Simulation summary

At the transition-state theory on RPBE with r2SCAN+rVV10's prefactor level, an individual Ir ad-atom on Ir(111) whose topmost layer has one in four atoms replaced by Al (remark: not checked against measurements; the added element's arrangement is assumed) shows a rate per path of hopping in the easiest direction (25 °C) of 980000 s⁻¹, a rate per path of hopping in the easiest direction (100 °C) of 1.9e+07 s⁻¹, a rate per path of hopping in the easiest direction (250 °C) of 5.6e+08 s⁻¹ and a rate per path of hopping in the easiest direction (400 °C) of 3.6e+09 s⁻¹. According to transition-state theory on rev-vdW-DF2//r2SCAN+rVV10, the reaction O-H* + SiMe3(NMe2) → O-SiMe3* + HNMe2 (SiMe3(NMe2) = (dimethylamino)trimethylsilane) on native oxide of molybdenum, modeled as amorphous MoO3 with 4.1 OH per nm² (1.46 nm² supercell, gas pressure 10 Pa) (remark: this method missed its lab check on sticking probabilities; a lower, reacted state exists; from a constrained structure, not a true saddle; one patch of a glass that a learned potential made; with estimated vibrations) has a log10 of the reaction probability per collision (250 °C) of -3.8. At the rev-vdW-DF2//r2SCAN+rVV10 level, the reaction RuO3(OH)* + H2 → RuHO2(OH)2* on amorphous HfO2 with 6.7 OH per nm², carrying the product of O-H* + RuO4 → O-RuO3(OH)* (1.19 nm² supercell) (remark: not checked against measurements; one patch of a glass that a learned potential made; other bonds change too) shows a reaction energy (from the separated reactants to the adsorbed products) of -0.21 eV. According to HSE06-D3(BJ) on r2SCAN+rVV10 geometries, one P atom on free-standing monolayer h-BN with a divacancy (remark: barely checked against measurements) has a binding energy (at its deepest site, against the free atom, positive if bound) of 7.66 eV and an energy relative to an adatom on the pristine sheet (at its deepest site) of -7.49 eV. At the HSE06 on r2SCAN geometries level, a Ga atom (bonded to 4 O at 1.79 to 1.89 Å) in amorphous ternary oxide containing indium and gallium in a mole ratio of 3 to 1 (non-defective cell, melt-quench realization 3) (remark: such values missed their lab check; a learned potential made the glass) shows a quadrupole coupling C_Q of ⁷¹Ga of 20.2 MHz. According to LDA, Ca and Si co-doped wurtzite Al0.75Sc0.25N (4.17% and 4.17% of cation sites, respectively) (0 GPa, Al32Sc12Si2Ca2N48 quasirandom supercell, single configuration, one polar domain) (remark: not checked against measurements) has an elastic constant C11 of 307 GPa, an elastic constant C12 of 154 GPa, an elastic constant C13 of 133 GPa, an elastic constant C33 of 228 GPa and an elastic constant C44 of 96 GPa. At the rev-vdW-DF2 level, Ti(CH3)Cl3* + AlH3* -> Ti(CH3)Cl2* + AlH3Cl* on γ-TiAl(110) with Al termination (remark: this method puts whole depositions too far uphill; a bond is so stretched that an adsorbate may be little more than its pieces) shows a reaction energy (each species adsorbed separately) of -0.12 eV. According to r2SCAN+rVV10, anatase TiO2 with 3 Hf for Ti in 8 formula units (one quasi-random cell, stress-free, space group P2) (remark: not checked against measurements) has a mean bond length of Hf of 2.057 Å, an effective coordination number of Hf of 6, a mean bond length of Ti of 1.955 Å and an effective coordination number of Ti of 5.9. According to optB88-vdW//r2SCAN+rVV10, the reaction [C6H6N]* + MoCp2H2 → H* + [C6H6N]MoH(C5H5)2 (MoCp2H2 = bis(cyclopentadienyl)dihydridomolybdenum) at a full inhibitor layer of aniline (bound by aniline + OH* → C6H6N* + H2O; 4.5 per nm²), less one molecule per cell, on OH-terminated amorphous Al2O3 (7.2 OH nm⁻²) (1.11 nm² supercell) (remark: not checked against measurements; from a constrained structure, not a true saddle; one patch of a glass that a learned potential made; the slab has a lower form) has a transition-state energy (relative to the separated reactants) of 2.07 eV and an activation barrier (from the adsorbed state) of 2.90 eV. At the scalar-relativistic r2SCAN level, an isolated neutral C–Kr atom pair (spin treatment: unrestricted, state: lowest found) shows a net number of unpaired spins (1.5 Å apart) of 2, a net number of unpaired spins (1.6 Å apart) of 2, a net number of unpaired spins (1.8 Å apart) of 2, a net number of unpaired spins (2 Å apart) of 2, a net number of unpaired spins (2.2 Å apart) of 2 and a net number of unpaired spins (2.4 Å apart) of 2. At the RPBE//r2SCAN+rVV10 level, the reaction Ge2H6(g) → GeH3* + GeH3* (dissociative adsorption) at the two atoms of one dimer (bare Si and bare Si) on Si(001)-(2×1):H with one Ga atom immediately below the reaction site, which is itself not part of the H coverage (2.36 nm² surface cell) (remark: r2SCAN+rVV10 missed its lab check on barriers; other bonds change too; the product isn't quite the equation's) shows a reverse barrier of 0.85 eV. According to ωB97M-V//ωB97X-D3(BJ), the reaction CH2FBr(g) + e⁻ → CH2F(g) + Br⁻(g) (remark: not checked against measurements) has a thermochemical threshold energy at 0 K of -0.35 eV.